Q: What does r2SCAN+rVV10 give for monoclinic Hg2SiF5 in No. 8?
A: The bulk modulus is 23 GPa.

Task: estimate the r²SCAN result for tetragonal CsFe2As2 in No. 139.
Answer: density 5.39 g/cm³, energy above competing phases -80 meV/atom and cohesive energy 3.56 eV/atom

Task: estimate the AMSET without the carriers' screening of phonons (r2SCAN's bands fitted to HSE06's, with spin-orbit coupling) result for orthorhombic HfGeTe4 in No. 36.
Answer: mobility of holes at 600 K by AMSET 63 cm²/(V s), peak power factor with holes at 600 K by AMSET 12.7 μW/(cm K²), Seebeck coefficient with 10¹⁹ holes per cm³ at 600 K by AMSET 292 μV/K, peak figure of merit with holes at 600 K for an assumed lattice 0.45, mobility of holes at 600 K by AMSET along the second-best axis 59 cm²/(V s) and rate at which polar phonons scatter holes in the pure crystal at 600 K 53.8 per ps

Task: estimate the r2SCANh result for Pb5Bi2Te8 in P-3m1.
Answer: calculated band gap 1.2 eV